Calculated properties

Calculations on ordered Ge0.5Si0.5O2 [P2_1] (biaxially strained by +2% in the (001) plane) with DFT (PBEsol) yield a calculated minimum vertical band gap of 4.201 eV.
With r2SCAN meta-GGA, we obtain for Cd2ZnSeTe2 [Imm2] (shear strain of +2.25% between the [010] and [001] directions) a calculated minimum vertical band gap of 1.250 eV.
With r2SCAN meta-GGA, we obtain for Bi4Ti3O12 [I4/mmm] (starting from orthorhombic Fmmm) a calculated minimum vertical band gap of 2.576 eV.
Calculations on Li6ZnO4 [P4_2/nmc] with HSE06@PBE yield a calculated minimum vertical band gap of 5.317 eV.